First-principles data

Crystal & Symmetry & Case & Functional & Result & expt. \\
\hline
cubic PbZrO$_{3}$ & - & - & r2SCAN & onset of strong absorption (10 per μm) 3.658 eV; reflectance at 589 nm 20.01 %; refractive index at 589 nm 2.619; extinction coefficient at 589 nm 0.000; refractive index at 193 nm 2.543; extinction coefficient at 193 nm 1.954 & PbZrO3 (Pbam): refractive index 2.2 (at 589 nm, greatest principal value) \\
Ba2OTe & P4/nmm & -1% biaxial strain in the (001) plane & SCAN0 & onset of strong absorption (10 per μm) 4.411 eV; reflectance at 589 nm 13.59 %; refractive index at 589 nm 2.168; extinction coefficient at 589 nm 0.000; refractive index at 193 nm 2.573; extinction coefficient at 193 nm 1.294 & - \\
orthorhombic lithium aluminum selenide (LiAlSe2) & Fdd2, No. 43 & - & HSE06 & onset of strong absorption (10 per μm) 4.862 eV; reflectance at 589 nm 14.35 %; refractive index at 589 nm 2.220; extinction coefficient at 589 nm 0.000; refractive index at 193 nm 3.056; extinction coefficient at 193 nm 1.481 & - \\
Ac2HfN2Te2 & I4/mmm & - & mBEEF & onset of strong absorption (10 per μm) 2.414 eV; reflectance at 589 nm 28.60 %; refractive index at 589 nm 3.279; extinction coefficient at 589 nm 0.245; refractive index at 193 nm 2.110; extinction coefficient at 193 nm 2.025 & - \\
Na$_{2}$AlH$_{5}$ & No. 123 & - & r2SCAN & onset of strong absorption (10 per μm) 5.426 eV; reflectance at 589 nm 7.515 %; refractive index at 589 nm 1.755; extinction coefficient at 589 nm 0.000; refractive index at 193 nm 2.502; extinction coefficient at 193 nm 0.659 & - \\
AuRhO$_{2}$ & No. 166 & +1.8% shear strain between [1-100] and [0001] & PBEsol & onset of strong absorption (10 per μm) 1.216 eV; reflectance at 589 nm 39.22 %; refractive index at 589 nm 3.065; extinction coefficient at 589 nm 1.909; refractive index at 193 nm 1.866; extinction coefficient at 193 nm 1.309 & - \\
Tl$_{4}$CdHgSi$_{2}$S$_{8}$ & No. 111 & - & HSE06 & onset of strong absorption (10 per μm) 2.716 eV; reflectance at 589 nm 24.00 %; refractive index at 589 nm 2.921; refractive index at 193 nm 2.147; extinction coefficient at 193 nm 2.032 & - \\
AlAsSiS & No. 156 & +1% biaxial strain in the (0001) plane & LDA & onset of strong absorption (10 per μm) 2.340 eV; reflectance at 589 nm 32.36 %; refractive index at 589 nm 3.617; extinction coefficient at 589 nm 0.273; refractive index at 193 nm 1.579; extinction coefficient at 193 nm 3.043 & - \\